{"compound": "Br at the Cu Σ3 (111)[1-10] symmetric tilt GB (fcc)", "system": "one solute atom per 0.66 nm²", "method": "PBEsol", "remark": "only its sign in r2SCAN was checked against measurements", "ΔW_sep per solute atom (Rice-Wang), solute at the most stable site of either fracture surface, negative for embrittlement [eV]": -3.84}